Calculated properties

r2SCAN meta-GGA run on Y2Ge (Cmcm, no. 63) finished: nearest-neighbour bond length d(Y–Ge) = 2.94 Å
r2SCAN meta-GGA run on La2MgIn (Fm-3m, no. 225) finished: nearest-neighbour bond length d(La–In) = 3.43 Å, nearest-neighbour bond length d(La–Mg) = 3.43 Å
r2SCAN+rVV10 run on K2LiInBi2 (Ibam) finished: nearest-neighbour bond length d(In–Bi) = 2.99 Å, nearest-neighbour bond length d(Li–Bi) = 3.01 Å, nearest-neighbour bond length d(K–Bi) = 3.60 Å
r2SCAN meta-GGA run on YNiSb (P63mc, no. 186) finished: nearest-neighbour bond length d(Ni–Sb) = 2.64 Å, nearest-neighbour bond length d(Y–Ni) = 2.80 Å
r2SCAN meta-GGA run on Ni5Pt4Cu4 (I4/m) finished: NN Ni–Ni separation = 2.50 Å, NN Cu–Cu separation = 2.51 Å, nearest-neighbour bond length d(Ni–Pt) = 2.53 Å
r2SCAN meta-GGA run on Mg4Pd5Bi (P4/mmm) finished: nearest-neighbour bond length d(Mg–Pd) = 2.71 Å, nearest-neighbour bond length d(Pd–Bi) = 3.04 Å
r2SCAN+rVV10 run on US4I (P-1, no. 2) finished: NN S–S separation = 2.05 Å, nearest-neighbour bond length d(U–S) = 2.71 Å, nearest-neighbour bond length d(U–I) = 3.33 Å
r2SCAN meta-GGA run on Sc3TaN4 (Cmmm, no. 65) finished: nearest-neighbour bond length d(Ta–N) = 2.17 Å, nearest-neighbour bond length d(Sc–N) = 2.22 Å
r2SCAN meta-GGA run on Ta2NbW8 (C2/m) finished: NN W–W separation = 2.75 Å, nearest-neighbour bond length d(Nb–W) = 2.76 Å, nearest-neighbour bond length d(Ta–W) = 2.77 Å
r2SCAN meta-GGA run on Ti2NbIn2 (C2/m, no. 12) finished: nearest-neighbour bond length d(Ti–Nb) = 2.74 Å, nearest-neighbour bond length d(Ti–In) = 2.95 Å
r2SCAN+rVV10 run on K3NdSm2Se6 (C2/m) finished: nearest-neighbour bond length d(Sm–Se) = 2.94 Å, nearest-neighbour bond length d(Nd–Se) = 2.97 Å, nearest-neighbour bond length d(K–Se) = 3.27 Å
r2SCAN meta-GGA run on CrPd15Sb4 (P4/mmm, no. 123) finished: nearest-neighbour bond length d(Pd–Sb) = 2.74 Å, nearest-neighbour bond length d(Cr–Pd) = 2.78 Å, NN Pd–Pd separation = 2.78 Å
r2SCAN meta-GGA run on ScPTe (Pnma, no. 62) finished: NN P–P separation = 2.39 Å, nearest-neighbour bond length d(Sc–P) = 2.72 Å, nearest-neighbour bond length d(Sc–Te) = 2.93 Å
r2SCAN+U run on AlNpO3 (R-3c, no. 167) finished: nearest-neighbour bond length d(Al–O) = 1.89 Å, nearest-neighbour bond length d(Np–O) = 2.51 Å
r2SCAN meta-GGA run on CaInGa4 (P6/mmm, no. 191) finished: NN Ga–Ga separation = 2.68 Å, nearest-neighbour bond length d(In–Ga) = 3.06 Å, nearest-neighbour bond length d(Ca–Ga) = 3.25 Å
r2SCAN meta-GGA run on Sr5Cu2Zn (I4/mcm, no. 140) finished: NN Cu–Cu separation = 2.45 Å, nearest-neighbour bond length d(Sr–Cu) = 3.25 Å, nearest-neighbour bond length d(Sr–Zn) = 3.52 Å